{"formula": "Zr(CH3O)(CH3) adsorbed at the Si-terminated ZrSi2(021) surface, indexed with c < a < b", "xc": "rev-vdW-DF2", "shortest Zr-Si distance (adsorbate Zr, surface Si) [angstrom]": 2.60, "shortest zirconium-zirconium bond from adsorbate to surface [angstrom]": 3.23, "shortest C-Zr distance (adsorbate C, surface Zr) [angstrom]": 2.71, "length of the Zr–C bond in the adsorbed state [angstrom]": 2.26, "length of the Zr–O bond in the adsorbed state [angstrom]": 1.92, "length of the C–O bond in the adsorbed state [angstrom]": 1.41}